At the BEEF-vdW level, TiTaSb [I4/mmm] (remark: doubtful: it includes the strain energy of another functional's geometry) shows a formation energy from the elements of -0.28 eV per atom. At the PBEsol level, the (110) surface of Pd2Au3CuSn6 [C2/m] (12.3 Å film) shows a surface energy γ of 0.95 J m⁻².